Simulation summary

When an O atom (bonded to 4 Zn; 2.85 Å from the defect) at an O vacancy holding one H (charge -1; as H on metal; the missing O was bonded to 1 In and 3 Zn; nearest metals Zn at 1.5 Å, Zn at 1.9 Å, In at 2.2 Å, Zn at 2.7 Å and Zn at 2.9 Å) in amorphous oxide of In and Zn in the atomic ratio 1:3 is calculated with HSE06 on r²SCAN geometries (remark: such values missed their lab check; a learned potential made the glass; it may ionize in a larger cell; metals trap two of the electrons, and in HSE06 such forms are almost never as stable as charge +1), the ¹⁷O quadrupole coupling C_Q (eQV_zz/h) is -1.86 MHz. We ran HSE06 on r²SCAN geometries on an O atom (bonded to 1 In, 2 Ga and 1 Zn; 2.91 Å from the defect) at an O vacancy (charge +2; the missing O was bonded to 3 Ga and 1 Zn; nearest metals Ga at 2.1 Å, Ga at 2.3 Å, Ga at 2.3 Å, Zn at 2.4 Å and Ga at 3.0 Å) in amorphous In-Ga-Zn oxide (In:Ga:Zn = 1:3:2) (remark: such values missed their lab check; a learned potential made the glass) and found that its ¹⁷O quadrupole coupling C_Q (eQV_zz/h) is -2.22 MHz.